First-principles data

ZrNbN2 in P4/mmm by LAK (remark: doubtful: the cell and its end members may not have kept one structure) => ΔH_mix relative to ZrN (Fm-3m) and NbN (Fm-3m) -0.383 meV per atom